Computed values

monoclinic HgPbZn3S3Te2 (space group Cm, #8) | DFT (PBEsol) (remark: without LO-TO splitting) | top zone-centre optical mode: 320 cm^-1
cubic TiNbMoCu (space group F-43m, #216), -1% biaxial strain parallel to (001) | DFT (PBEsol) (remark: without LO-TO splitting) | top zone-centre optical mode: 240 cm^-1
monoclinic Sc6Bi2SbS3 (space group C2/m, #12), under uniaxial strain of +1.6% in the [010] direction, other dimensions fixed | r2SCAN meta-GGA (remark: without LO-TO splitting) | top zone-centre optical mode: 291 cm^-1
monoclinic MgAg2Al2 (space group C2/m, #12) | EAM (force field) (remark: doubtful: it relaxed to a cell whose proportions differ from the given one's by over 8%; without LO-TO splitting) | top zone-centre optical mode: 250 cm^-1